Crystal  Symmetry  Theory  Result
Ba₂CuAuN  P4/mmm, tetragonal  r²SCAN+rVV10  quadrupole coupling size (Cu) 45.9 MHz; highest NQR line (Cu) 22.9 MHz; field gradient Vzz (N) 3.50 ×10²¹ V/m²; field gradient's asymmetry (N) 0.00; quadrupole coupling size (N) 1.73 MHz; highest NQR line (N) 1.30 MHz
Mg3In2Sn  P4/mmm  r2SCAN  formation energy -0.12 eV/atom
BaAcAlSe₄  P2₁/m, monoclinic  r²SCAN+rVV10  quadrupole coupling size (Al) 1.79 MHz; highest NQR line (Al) 0.527 MHz; field gradient Vzz (Ac) -18.4 ×10²¹ V/m²; field gradient's asymmetry (Ac) 0.93
Ba2SbO5  Pnma  r2SCAN  magnetisation 0.092 T; spin polarisation at Fermi level -100 %
C₉H₁₀O₄  P1̄, triclinic  r²SCAN+rVV10  nearest neighbours (H–O) 1.02 Å; nearest neighbours (C–H) 1.08 Å; nearest neighbours (C–O) 1.24 Å; nearest neighbours (C–C) 1.38 Å
Ba2MgAu7  P-4m2  r2SCAN  interband ε2 (0.5 eV) 37; interband ε2 (0.75 eV) 34; interband ε2 (1 eV) 38; interband ε2 (1.25 eV) 28; interband ε2 (1.5 eV) 19; interband ε2 (2 eV) 9.8
La2CS  R-3m  r2SCAN  plasma frequency 0.56 eV; rms Fermi velocity 2.23 ×10⁵ m/s; resistivity times mean free path 389 ×10⁻¹⁶ Ω m²; lowest plasma frequency 0.54 eV; highest plasma frequency 0.57 eV; resistivity times mean free path along best axis 376 ×10⁻¹⁶ Ω m²
TiSe  P21/m  r²SCAN+rVV10  mean Bader charge (Ti) 1.17 e; mean Bader charge (Se) -1.17 e